Computed values

F-43m ZnS(110) on I4/mmm Bi2O2Se(103) by r2SCAN+rVV10 with HSE06 band edges -> valence offset (film less substrate) -0.555 eV, conduction offset (film less substrate) 1.90 eV
rhombohedral GeTe (11-20) covered by tetragonal Cs2HgO2 (001) by r2SCAN+rVV10 with HSE06 band edges -> valence offset (film less substrate) -0.169 eV, conduction offset (film less substrate) 2.53 eV
orthorhombic GeAsSe (001) covered by cubic RbI (100) by r2SCAN+rVV10 with HSE06 band edges -> valence offset (film less substrate) 0.0499 eV, conduction offset (film less substrate) 2.38 eV
R-3c GaF3(11-20) on P212121 BaGeO3(001) by r2SCAN+rVV10 -> work of separation 0.953 J/m², shortest distance across 1.89 Å, interface dipole 3.86 eV
P-3m1 MgCl2(0001) on Pmn21 Ag3PS4(010) by r2SCAN+rVV10 -> work of separation 0.197 J/m², shortest distance across 3.48 Å, interface dipole -0.156 eV
tetragonal SrHCl (001)/cubic Ge (100) stack by r2SCAN+rVV10 -> work of separation 0.326 J/m², shortest distance across 3.57 Å, interface dipole 0.532 eV
Ta3W2SiB2 in I4cm, (211) surface by r2SCAN -> surface energy 3.2 J/m2
monoclinic Zn3Mo2O9 (001) covered by apatite Ca5P3O12F (11-20) by r2SCAN+rVV10 with HSE06 band edges -> valence offset (film less substrate) -0.385 eV, conduction offset (film less substrate) 2.75 eV
fcc Cu (100)/cubic ScAs (100) stack, coincidence cell 2 by r2SCAN+rVV10 -> work of separation 1.97 J/m², shortest distance across 2.33 Å, contact potential 0.248 eV
In0.3125Ga0.6875As0.375Sb0.625/In0.25Al0.5625Ga0.1875As0.5Sb0.5 on InAs(001) by HSE06 + spin-orbit coupling -> electron barrier from the first layer into the second 0.488 eV, hole barrier from the first layer into the second 0.323 eV, calculated first layer's gap 0.308 eV, calculated second layer's gap 1.12 eV
monolayer BiOCl on ZrN(100) by r2SCAN+rVV10 with HSE06 band edges (remark: this method failed a lab check: a barrier's change between two contacts, against spectra) -> hole barrier 4.30 eV
InAs (110)–RhGe interface by r2SCAN with HSE06 band edges (remark: this method failed a lab check: a barrier's change between two contacts on one III–V crystal; this method failed a lab check: a barrier's change between two nitrides or other such compounds on Si or Ge) -> electron barrier -0.379 eV, hole barrier 0.629 eV
hexagonal NbSe2 (0001)/cubic V3Ge (111) stack by r2SCAN+rVV10 -> work of separation 2.73 J/m², shortest distance across 2.43 Å, contact potential 1.76 eV
hexagonal K3Sb (10-10)/rhombohedral RbTmO2 (0001) stack, coincidence cell 2 by r2SCAN+rVV10 -> work of separation 0.606 J/m², shortest distance across 2.57 Å, interface dipole 1.54 eV
hexagonal TiB2 (10-12)/tetragonal InGaSb2 (112) [zincblende (110)] stack by r2SCAN+rVV10 (remark: this method failed a lab check: work of separation) -> work of separation 2.31 J/m²
VW3C4 in P6_3/mmc by r2SCAN -> mass that the first step takes up as Ni 108.3 %
B3 AlSb (111)B/rhombohedral Sb2Te2Se (0001) stack by r2SCAN+rVV10 -> work of separation 0.482 J/m², shortest distance across 3.04 Å, interface dipole 0.238 eV
CuAl2SiBS7 in P3_1 by r2SCAN -> bulk modulus 49 GPa
GaPSb (50% Sb)/Al0.4375Ga0.5625As0.625Sb0.375 interface grown on In0.3125Ga0.6875As(001) by HSE06 + spin-orbit coupling -> electron barrier from the first layer into the second 0.0593 eV, hole barrier from the first layer into the second 0.0597 eV, calculated first layer's gap 1.28 eV, calculated second layer's gap 1.40 eV
cubic Si (111) covered by hexagonal BN (0001) by r2SCAN+rVV10 with HSE06 band edges -> valence offset (film less substrate) -1.73 eV, conduction offset (film less substrate) 2.67 eV
DyRu2SiC in Cmcm by r2SCAN -> formation energy -0.7 eV/atom
Pnma Bi2S3(100) on Fd-3m Si(110) by r2SCAN+rVV10 -> work of separation 1.23 J/m², shortest distance across 2.16 Å, interface dipole -0.856 eV
trigonal Mg3Sb2 (0001) covered by tetragonal InGaAs2 (100) [zincblende (110)] by r2SCAN+rVV10 with HSE06 band edges -> valence offset (film less substrate) -0.0116 eV, conduction offset (film less substrate) 0.0299 eV
MAX-phase Ti2GaN (0001)/hexagonal BN (0001) interface by r2SCAN+rVV10 with HSE06 band edges (remark: this method failed a lab check: a barrier's change between two metals on one substrate) -> electron barrier 2.08 eV, hole barrier 3.44 eV